Crystal & Symmetry & Case & Functional & Remark & Result \\
\hline
Ni$_2$PtFe$_2$Mn & P4mm & neutral iron-on-manganese antisite defect (Fe$_{Mn}$), 54-atom cell & DFT (r2SCAN) & not the ground state & mean radial displacement of the defect's first coordination shell (positive outward) -0.021 Å; maximum change in position of a host atom 0.043 Å \\
Mn3FeCo4 & Pmm2 & - & DFT (LDA) & doubtful: it includes the strain energy of another functional's geometry & ΔH$_f$ -0.06 eV atom⁻¹ \\
In$_4$AuNi$_2$(10$\bar{1}$1) & R$\bar{3}$m & 7.2 Å film & DFT (LDA) & - & average DOS within approximately ±0.2 eV of the Fermi level 0.588 states/eV per atom \\
Zr5Pb3P & P63/mcm & O substituting for P, 1 in 4 & hybrid DFT (HSE06) & - & average DOS within approximately ±0.4 eV of the Fermi level 0.414 states/eV per atom \\
RhPt2Sn4 & R-3m & - & DFT-PBEsol & - & lowest Γ-point phonon frequency excluding acoustic modes (imaginary reported as negative) 58.30 cm-1 \\
MnV$_{10}$(100) & C2/m & 13.7 Å film & DFT (LDA) & doubtful: it includes the strain energy of another functional's geometry & surface energy 3.11 J m-2 \\
YPt5Pd2 & Pbam & Ni substituting for Pd, 1 in 8 & hybrid DFT (HSE06) & - & substitution energy E$_{sub}$ -0.37 eV \\
Al$_6$CuLa$_2$Si$_4$ & R$\bar{3}$m & calcium on the lanthanum site (Ca$_{La}$), 1 in 8 & r2SCAN+SOC & doubtful: it includes the strain energy of another functional's geometry & substitution energy E$_{sub}$ 0.54 eV \\
CoSc$_2$SiGe & C2/m & - & hybrid DFT (HSE06) & - & atomic volume 16.3 A^3/atom \\
Cu$_2$CrV$_6$Ti$_6$ & Fmmm & - & DFT-PBEsol & - & atomic volume 13.9 A^3/atom \\
Nb8In & I4/mmm & (110) surface, 6.9 Å film & hybrid DFT (HSE06) & doubtful: it includes the strain energy of another functional's geometry & surface energy 2.74 J m-2 \\
ordered HgSe$_{0.5}$Te$_{0.5}$(110) & I$\bar{4}$2d & 9.0 Å film & HSEsol & - & calculated minimum direct energy gap 1.257 eV \\
Ti3Ru8Al5 & I4mm & neutral Ru vacancy (site 1 of 4), 32-atom cell & DFT-PBEsol & - & average DOS within approximately ±0.4 eV of the Fermi level 0.639 states/eV per atom \\
CoPt & R3m & (11-20) surface, 6.7 Å film & BEEF-vdW & - & average DOS within approximately ±0.2 eV of the Fermi level 1.186 states/eV per atom; spin polarization P close to the Fermi level -47.66 %; highest spin magnetic moment among all atomic sites 2.048 μB \\
LiNbO2 & R3m & - & DFT (r2SCAN) & - & calculated width of the largest electronic gap close to E$_F$ 1.881 eV; calculated electronic gap between occupied and empty levels 1.881 eV \\
rhombohedral strontium uranate & - & - & hybrid DFT (HSE06) & - & calculated E$_g$ 3.64 eV \\